heavily As-doped 4H-SiC (P6_3mc) with 2.78% substitution on the Si sublattice (1.3×10²¹ cm⁻³), periodic array of neutral dopants, site beside 4 C (quasi-cubic), at the undoped r2SCAN lattice, site symmetry 3m, no spin-orbit coupling; HSE06 on r2SCAN geometries (remark: not checked against measurements; another form is close in energy, and other methods may prefer it); Fermi level position above the conduction band edge of the undoped host in the rigid-band approximation (RBA) at the same electron count: 0.377 eV; N(EF) of the undoped host with rigid bands filled to the same electron concentration: 7.6e+21 per eV per cm³
P63mc phase of GaN incorporating 2.7×10²¹ Sn atoms per cm³ in place of 6.25% of its Ga atoms, periodic array of neutral dopants, at the undoped r2SCAN lattice, no spin-orbit coupling; HSE06 on r2SCAN geometries (remark: not checked against measurements; the Fermi level is uncertain); height of the Fermi level above the conduction band bottom: 1.799 eV
S-substituted InP (F-43m, 3.12% S occupancy on the P site, 6.1×10²⁰ cm⁻³), periodic array of neutral dopants, at the undoped r2SCAN+rVV10 lattice, no spin-orbit coupling; HSE06 on r2SCAN geometries (remark: not checked against measurements; the Fermi level is uncertain; the sampled k-points may miss some valleys); height of the Fermi level above the conduction band bottom: 1.041 eV
P-doped Ge (Fd-3m, 3.4×10²⁰ cm⁻³, 0.781 at.% substitutional P), periodic array of neutral dopants, at the undoped r2SCAN lattice, no spin-orbit coupling, conduction band edge taken at L; TASK on r2SCAN geometries (remark: not checked against measurements; the sampled k-points may miss some valleys); Fermi energy measured from the bottom of the conduction band in the dopant-free host with as many added electrons and a uniform neutralizing background: 0.276 eV
β-Ga2O3 (C2/m) with Si on 2.5% of the Ga sites (9.5×10²⁰ cm⁻³), periodic array of neutral dopants, site beside 4 O, at the undoped r2SCAN lattice, no spin-orbit coupling; HSE06 on r2SCAN geometries (remark: not checked against measurements); height of the Fermi level above the conduction band bottom: 1.060 eV
SiGe (F-43m) with Sb on 0.926% of the Ge sites (2.2×10²⁰ cm⁻³), ordered alloy, periodic array of neutral dopants, at the undoped r2SCAN lattice, no spin-orbit coupling; TASK on r2SCAN geometries (remark: not checked against measurements); Fermi level position above the conduction band edge of the undoped host in the rigid-band approximation (RBA) at the same electron count: 0.104 eV; N(EF) of the undoped host with rigid bands filled to the same electron concentration: 3.1e+21 per eV per cm³
heavily Sb-doped 4H-SiC (P6_3mc) with 2.78% substitution on the C sublattice (1.3×10²¹ cm⁻³), periodic array of neutral dopants, site beside 4 Si (hexagonal), at the undoped r2SCAN lattice, site symmetry 3m, no spin-orbit coupling; HSE06 on r2SCAN geometries (remark: not checked against measurements; another form is close in energy, and other methods may prefer it); Fermi energy measured from the bottom of the conduction band in the dopant-free host with as many added electrons and a uniform neutralizing background: 0.384 eV
tantalum-doped In2O3 (Ia-3) containing 9.5×10²⁰ cm⁻³ of substitutional Ta_In (3.12% of that sublattice), periodic array of neutral dopants, site beside 6 O, at the undoped r2SCAN lattice, site symmetry 2, no spin-orbit coupling; HSE06 on r2SCAN geometries (remark: not checked against measurements; another form is close in energy, and other methods may prefer it); Fermi energy measured from the bottom of the conduction band in the dopant-free host with as many added electrons and a uniform neutralizing background: 1.783 eV